| formula | space group | system | functional | result |
|---|---|---|---|---|
| GaAlP2 | P-4m2 | +3% uniaxial strain along [100] | GFN1-xTB (tight binding) | E_strain 5.873 meV/atom; stress along the uniaxial loading direction (positive for tension) 2.824 GPa |
| two-layer pseudowollastonite (CaSiO₃) | - | ε = +2.4% along [001], all other strain components zero | DFT-PBEsol | E_strain 3.776 meV/atom; stress along the uniaxial loading direction (positive for tension) 3.770 GPa |
| hexagonal CrSi₂ | - | (0001)-plane biaxial strain: -1.5%, cell clamped out of plane | DFT (LDA) | E_strain 8.956 meV/atom; mean in-plane stress σ_∥ (positive = tensile) -8.676 GPa |
| rhombohedral Na₂LiRhCl₆ | R3 | uniaxial strain ∥ [0001]: -0.8% | DFT-PBEsol | E_strain 0.091 meV/atom; stress along the uniaxial loading direction (positive for tension) -0.150 GPa |
| cubic LiVCoAl | F4̄3m | ε_biax = +1.2% in the (001) plane | vdW-DF-cx | E_strain 2.664 meV/atom; mean in-plane stress σ_∥ (positive = tensile) 3.115 GPa |
| α-Mg₂C₃ | - | ε_biax = -1.2% in the (001) plane | DFT (r2SCAN) | E_strain 2.320 meV/atom; mean in-plane stress σ_∥ (positive = tensile) -2.478 GPa |
| tetragonal Mg₂CdZnTe₄ | P4̄m2 | ε_biax = +2% in the (110) plane | DFT (r2SCAN) | E_strain 3.478 meV/atom; mean in-plane stress σ_∥ (positive = tensile) 0.833 GPa |
| rhombohedral ordered Sc₀.₇₅Al₀.₂₅N | R3̄m | ε_biax = -1% in the (0001) plane | PET-OMat-S (machine-learned potential) | E_strain 3.290 meV/atom; mean in-plane stress σ_∥ (positive = tensile) -4.994 GPa |
| wurtzite BAs | - | uniaxial strain ∥ [0001]: -1.5% | DFT (r2SCAN) | E_strain 3.898 meV/atom; stress along the uniaxial loading direction (positive for tension) -6.072 GPa |
| tetragonal Hg₄SSeTe₂ | I4̄2m | uniaxial strain ∥ [110]: -1.2% | PET-OMat-S+D3(BJ) (machine-learned potential) | E_strain 0.520 meV/atom; stress along the uniaxial loading direction (positive for tension) -0.462 GPa |
| CaCdZn2S4 | Amm2 | -1.5% uniaxial strain along [100] | DFT (r2SCAN) | E_strain 1.053 meV/atom; stress along the uniaxial loading direction (positive for tension) -0.968 GPa |
| cubic MgO₂ | - | ε = +3% along [001], all other strain components zero | MACE-MPA-0 (machine-learned potential) | E_strain 5.126 meV/atom; stress along the uniaxial loading direction (positive for tension) 5.428 GPa |
| KTaO3 | Pm-3m | +2.4% shear strain between [001] and [110] | DFT-PBEsol | E_strain 2.268 meV/atom; shear stress 2.392 GPa |
| cubic Si | Ia3̄ | uniaxial strain ∥ [001]: +3% | TPSS | E_strain 8.456 meV/atom; stress along the uniaxial loading direction (positive for tension) 4.958 GPa |
| tetragonal MgIn₂GeN₄ | I4̄2m | (100)-plane biaxial strain: -1.5%, cell clamped out of plane | PET-OMAD-S (machine-learned potential) | E_strain 5.970 meV/atom; mean in-plane stress σ_∥ (positive = tensile) -4.857 GPa |
| tetragonal Ag₂CdSiSe₄ | I4̄2m | uniaxial strain ∥ [001]: -1% | DFT-PBEsol | E_strain 0.225 meV/atom; stress along the uniaxial loading direction (positive for tension) -0.285 GPa |
| rhombohedral Ca₂Rh₃As | R3̄m | ε_biax = -1% in the (0001) plane | PET-OMAD-S (machine-learned potential) | E_strain 2.384 meV/atom; mean in-plane stress σ_∥ (positive = tensile) -2.223 GPa |
| β-cristobalite SiO₂ | I4̄2d | uniaxial strain ∥ [100]: +2% | DFT-PBEsol | E_strain 0.839 meV/atom; stress along the uniaxial loading direction (positive for tension) 1.209 GPa |
| trigonal GeSi₂ | P3m1 | uniaxial strain ∥ [0001]: -1.2% | Tersoff (force field) | E_strain 1.564 meV/atom; stress along the uniaxial loading direction (positive for tension) -2.008 GPa |
| monoclinic Pb₄SSe₂Te | P2/m | ε_biax = +0.8% in the (001) plane | PET-OMat-S (machine-learned potential) | E_strain 0.670 meV/atom; mean in-plane stress σ_∥ (positive = tensile) 0.434 GPa |
| scheelite-type BaWO₄ | I4₁/a | (001)-plane biaxial strain: -3%, cell clamped out of plane | DFT (r2SCAN) | E_strain 16.48 meV/atom; mean in-plane stress σ_∥ (positive = tensile) -5.669 GPa |
| zircon-type LuVO₄ | I4₁/amd | uniaxial strain ∥ [001]: +1.2% | r2SCAN+D3(BJ)-ATM+SOC | E_strain 1.506 meV/atom; stress along the uniaxial loading direction (positive for tension) 3.138 GPa |
| cubic TiV₄W | F4̄3m | ε_biax = -2% in the (001) plane | SevenNet-l3i5 (machine-learned potential) | E_strain 7.756 meV/atom; mean in-plane stress σ_∥ (positive = tensile) -4.279 GPa |
| orthorhombic Ca₂CuO₃ | Immm | ε_biax = -1% in the (100) plane | CHGNet 0.3.0 (machine-learned potential) | E_strain 2.187 meV/atom; mean in-plane stress σ_∥ (positive = tensile) -2.732 GPa |